Simulation summary

[transition-state theory on r2SCAN+rVV10] methylated amorphous SiO2 with 2.8 Si-CH3/nm² and 1.4 OH/nm² (model of SiOCH), reaction O-H* + CoCp2 → O-Co(C5H5)* + CpH (CoCp2 = bis(cyclopentadienyl)cobalt), lateral cell area 1.45 nm², under 10 Pa of gas (remark: this method missed its lab check on sticking probabilities; a spin crossing wasn't calculated; its electronic state is in doubt; one patch of a glass that a learned potential made; the slab may have a lower form): log10 of the site-normalized net reaction rate in s⁻¹ at 150 °C, with competing channels neglected = -6.7, log10 of the site-normalized net reaction rate in s⁻¹ at 250 °C, with competing channels neglected = -5.5, log10 of the site-normalized net reaction rate in s⁻¹ at 350 °C, with competing channels neglected = -4.6, log10 of the site-normalized net reaction rate in s⁻¹ at 450 °C, with competing channels neglected = -4.0